{"compound": "sodium monouranate", "space_group": "Pccn", "method": "r2SCAN", "mean Na Bader volume [Å^3]": 9.2, "mean U Bader volume [Å^3]": 14.4, "mean O Bader volume [Å^3]": 17.4}
{"compound": "ScAuZn", "space_group": "P-6m2", "method": "r2SCAN", "mean Sc Bader volume [Å^3]": 11.4, "mean Au Bader volume [Å^3]": 25.8, "mean Zn Bader volume [Å^3]": 16.7}
{"compound": "PtCu₅Zn₄", "space_group": "C2/m", "method": "r2SCAN", "mean Pt Bader volume [Å^3]": 18.8, "mean Cu Bader volume [Å^3]": 12.2, "mean Zn Bader volume [Å^3]": 11.8}
{"compound": "PtZnAl", "space_group": "Cmcm", "method": "r2SCAN", "mean Pt Bader volume [Å^3]": 26.2, "mean Zn Bader volume [Å^3]": 11.9, "mean Al Bader volume [Å^3]": 6.5}